Simulation summary

Calculations on CH₃CHNCH₃ on the (101̄1) surface of ruthenium with rev-vdW-DF2 (remark: this method missed its lab check) yield an adsorption energy E_ads (negative = bound) of -2.28 eV and an E_form (ref. CH₄(g), NH₃(g), H₂(g)) of 1.18 eV.
Calculations on Al(CH3CH(CH2)CH3)2(EtCp) adsorbed on Al/Ni-terminated NiAl(110) with RPBE//rev-vdW-DF2 (remark: the same calculation in rev-vdW-DF2 missed its lab check; some starts fell apart, so it may be short-lived) yield an adsorption energy E_ads (negative = bound) of 0.87 eV and a formation energy w.r.t. Al(s) + CH₄(g) + H₂(g) of 15.35 eV.
Calculations on AlH3(NMe3) adsorbed on hydroxylated α-Al2O3(0001), with 15.3 bridging OH per nm² (non-dissociative adsorption, θ = 0.73 nm⁻²) with r2SCAN+rVV10 (remark: not checked against measurements) yield an adsorption energy (negative if bound) of -1.16 eV.
Calculations on SiH₄ on the Si-terminated (101̄2) surface of NbSi₂ with optB88-vdW//rev-vdW-DF2 (remark: the same calculation in rev-vdW-DF2 missed its lab check; some starts fell apart, so it may be short-lived) yield an adsorption energy E_ads (negative = bound) of -0.69 eV.
With rev-vdW-DF2//r2SCAN+rVV10, we obtain for SiH₃ on 2×1-reconstructed Si₀.₅Ge₀.₅(100) with both atoms of each dimer capped by one H (non-dissociative adsorption, θ = 0.82 nm⁻²) (remark: not checked against measurements; one random arrangement of the alloy; at best metastable, as a reacted form is lower in r2SCAN+rVV10; a bond of the surface opens) an adsorption energy (negative if bound) of -0.95 eV.
With ωB97M-V//r2SCAN+rVV10, we obtain for N₂H₄/Si(100)-(2×1) with NH₂ and H on opposite ends of each dimer and every NH₂ on the same side of the row (non-dissociative adsorption, θ = 0.85 nm⁻²) (remark: not checked against measurements) an adsorption energy (negative if bound) of -0.48 eV.
With rev-vdW-DF2//r2SCAN+rVV10, we obtain for HCHO adsorbed on bare monoclinic HfO2(-111) (coverage 0.76 per nm², intact) (remark: a bond of the surface opens) an adsorption energy (negative if bound) of -1.66 eV.
With RPBE-D3//r2SCAN+rVV10, we obtain for HF adsorbed on chlorinated rutile TiO₂(110) with 2.6 terminal and 2.6 bridging Cl per nm² (non-dissociative adsorption, θ = 0.87 nm⁻²) (remark: not checked against measurements; depends on the slab's thickness) an adsorption energy (negative if bound) of -0.57 eV.
Calculations on PH3 adsorbed on bare TiN(100) (coverage 0.86 per nm², intact) with rev-vdW-DF2 (remark: the same calculation in r2SCAN+rVV10 missed its lab check; the program warned about an electronic state) yield an adsorption energy (negative if bound) of -0.62 eV.
With rev-vdW-DF2, we obtain for CH3Cl adsorbed on Ni/Si-terminated NiSi(111) (remark: this method missed its lab check) an adsorption energy E_ads (negative = bound) of -0.39 eV and an E_form (ref. CH₄(g), HCl(g), H₂(g)) of 0.45 eV.
Calculations on EtOH adsorbed on amorphous SiO2 with 2.1 OSiMe3 and 2.1 OH per nm² (non-dissociative adsorption, θ = 0.69 nm⁻²) with HSE06-D3//r2SCAN+rVV10 (remark: not checked against measurements; distant slab atoms move, so it may depend on the cell's size; one small patch, and a learned potential made the glass; the surface is metastable, as it has a lower form) yield an adsorption energy (negative if bound) of -0.77 eV.
Calculations on Al(N(CH₃)₂)2(Me-AMD) adsorbed on the Al/Sc-terminated Al₃Sc(111) surface (Me-amd: N,N'-dimethylacetamidinate) with RPBE//rev-vdW-DF2 (remark: the same calculation in rev-vdW-DF2 missed its lab check) yield an adsorption energy E_ads (negative = bound) of 0.07 eV and a formation energy w.r.t. Al(s) + CH₄(g) + NH₃(g) + H₂(g) of 8.79 eV.
With rev-vdW-DF2//r2SCAN+rVV10, we obtain for W(NtBu)2(NMe2)2 adsorbed on amorphous InGaZnO4 with 6.9 OH per nm² (non-dissociative adsorption, θ = 0.43 nm⁻²) (remark: not checked against measurements; partly dissociated, with a bond stretched by over 18%; one small patch, and a learned potential made the glass; the surface is metastable, as it has a lower form; a bond of the surface opens) an adsorption energy (negative if bound) of -1.82 eV.
With rev-vdW-DF2, we obtain for ZrI4 adsorbed on Si-terminated ZrSi2(021) (axes c < a < b) (remark: this method missed its lab check; some starts fell apart, so it may be short-lived) an adsorption energy E_ads (negative = bound) of -2.29 eV and a formation energy w.r.t. Zr(s) + HI(g) + H₂(g) of -7.37 eV.
Calculations on EtSH adsorbed on bare β-Si3N4(0001) (non-dissociative adsorption, θ = 0.67 nm⁻²) with r2SCAN+rVV10 (remark: not checked against measurements; the surface is metastable, as it has a lower form; at best metastable, as a reacted form is lower in r2SCAN+rVV10) yield an adsorption energy (negative if bound) of -1.96 eV.
With RPBE//rev-vdW-DF2, we obtain for TiCpCl3 adsorbed on Si-terminated C54-TiSi2(111) precovered with 7.3 CH3 per nm² (in-plane cell area 1.36 nm²) (remark: the same calculation in rev-vdW-DF2 missed its lab check on clean surfaces; the surface itself rearranges; the layer rearranges into a lower form than its reference; may include a further rebuilding of the surface) an adsorption energy E_ads (negative = bound) of 0.29 eV and a coverage-induced change in adsorption energy from the clean surface (positive if weaker) of -0.07 eV.